DFT results

Q: What does PBEsol ΔSCF on r2SCAN+rVV10 geometries give for a surface C atom (bonded to 3 H, and to C of the adsorbate; 2.0 Å above the adsorbate-free surface's top heavy atom) beside reacted NiCp2 (turned into C11H13Ni (with CH3 from the slab, on Si)) on α-cristobalite SiO<sub>2</sub> (101) with a trimethylsiloxy grafting density of 2.4 nm⁻² and a surface OH density of 2.4 nm⁻² (coverage 0.61 per nm²) (remark: its lab check passed, but had no case like this; one of several forms of this termination; other products may be lower)?
A: The core-level C 1s binding energy (from the vacuum level of the adsorbate-free surface, calibrated to one measured line) is 289.45 eV.

Q: What does r2SCAN ΔSCF on r2SCAN+rVV10 geometries give for a C atom (in C5H7O2; bonded to 3 H and C; one of 2 alike) of reacted acetylacetone (enol) (split into C5H7O2 (on Hf) and H (on O)) on bare a-HfO<sub>2</sub> (coverage 0.84 per nm²) (remark: its lab check passed, but had no case like this; one small patch, and a learned potential made the glass; other products may be lower)?
A: The core-level C 1s binding energy (from the vacuum level of the adsorbate-free surface, calibrated to one measured line) is 291.00 eV.

Q: What does PBEsol ΔSCF on r2SCAN+rVV10 geometries give for a C atom (bonded to 3 H and N; one of 8 alike) of intact adsorbed Hf(NMe2)4 on clean β-Si<sub>3</sub>N<sub>4</sub>(10-10) surface (coverage 0.76 per nm²) (remark: its lab check passed, but had no case like this; at best metastable, as a reacted form is lower; a bond of the surface opens)?
A: The core-level C 1s binding energy (from the vacuum level of the adsorbate-free surface, calibrated to one measured line) is 292.53 eV.